[r2SCAN+rVV10] H-free amorphous silicon oxycarbide with 9 at.% C (Si₄₂C₁₀O₆₄ model), one Ne atom, at one cell's lowest site, centred 3.03 Å from the nearest atom of the undisturbed glass, closest contact Ne to O 3.04 Å, at rest (remark: the glass is a bond-switching model): Bader topological charge of Ne = -0.01 e, Δr_max of the host atoms = 0.01 Å, host strain energy = 0.00 eV
[r2SCAN+rVV10] glassy SiO₂, one Ne atom, at one cell's bottleneck, in a ring of 6 Si and 6 O atoms, centred 2.3 Å from the nearest atom of the undisturbed glass, closest contact Ne to O 2.51 Å, at the transition state (remark: a learned potential made the glass): Bader topological charge of Ne = -0.03 e, Δr_max of the host atoms = 0.24 Å, host strain energy = 0.05 eV